Computed values

With HSE06, we obtain for the (101) surface of Cd2GeSe4 (I-42m) (10.5 Å film) a surface energy of 0.23 J/m². Calculations on the (111) surface of Ni2As (Fm-3m) (6.2 Å film) with LDA (remark: doubtful: it includes the strain energy of another functional's geometry) yield a surface energy of 0.62 J/m². Calculations on a CaPSe3(100) slab (No. 14) (11.3 Å thick film) with vdW-DF2 (remark: doubtful: it includes the strain energy of another functional's geometry) yield a surface energy of 0.33 J/m². With r2SCAN, we obtain for a BiAuCa2(110) slab (No. 225) (10.6 Å thick film) a surface energy of 0.56 J/m². Calculations on a Zn2Ca3Si4(010) slab (No. 12) (4.1 Å thick film) with r2SCAN yield a surface energy of 1.03 J/m². Calculations on a NaKCsP(10-10) slab (No. 164) (9.0 Å thick film) with r2SCAN+D3(BJ) yield a surface energy of 0.36 J/m². Calculations on an AlAu2(010) slab (No. 36) (8.9 Å thick film) with HSE06 (remark: doubtful: it includes the strain energy of another functional's geometry) yield a surface energy of 1.17 J/m². Calculations on an AlZn(100) slab (No. 129) (9.8 Å thick film) with HSE06 (remark: doubtful: it includes the strain energy of another functional's geometry) yield a surface energy of 0.89 J/m². Calculations on the (110) surface of Ca2ZnGa6 (C2/m) (10.1 Å film) with r2SCAN (remark: doubtful: the cells may differ in a second way, such as a distortion that only some of them made, so their differences needn't come from the stated change) yield a surface energy of 0.84 J/m². Calculations on the (101) surface of Y4Sc3 (I4/mmm) (6.8 Å film) with PBEsol yield a surface energy of 1.20 J/m². With HSE06, we obtain for a PdSrSb(100) slab (No. 109) (9.0 Å thick film) (remark: doubtful: it includes the strain energy of another functional's geometry) a surface energy of 0.88 J/m². Calculations on the (001) surface of SrPd5Bi2 (Immm) (17.2 Å film) with r2SCAN yield a surface energy of 0.96 J/m². With r2SCAN+SOC, we obtain for a NbZr3C2N2(11-20) slab (No. 166) (4.8 Å thick film) (remark: doubtful: it includes the strain energy of another functional's geometry) a surface energy of 3.23 J/m². Calculations on a B27-titanium monoboride(110) slab (5.4 Å thick film) with MACE-MPA-0 (machine-learned potential) yield a surface energy of 3.18 J/m². With PBEsol, we obtain for a Re4YSi2(001) slab (No. 136) (6.2 Å thick film) a surface energy of 3.08 J/m². With PBEsol, we obtain for a GaV2C(11-20) slab (No. 166) (5.8 Å thick film) a surface energy of 2.80 J/m².